DFT results

formula & case & functional & remark & defect level (+3/+2) above E_V of a-In3GaZn2O8 [eV] \\
\hline
O-site N with added H close to the a-Al2O3/a-In3GaZn2O8 interface & 6.9 Å from interface 1 on the amorphous In3GaZn2O8 side & TASK & one site in one model; a metastable level in HSE06; the glass itself may hold the carrier; includes a wider rearrangement of the stack; its depth differs with its charge; the same calculation in HSE06 missed its lab check & 0.57 \\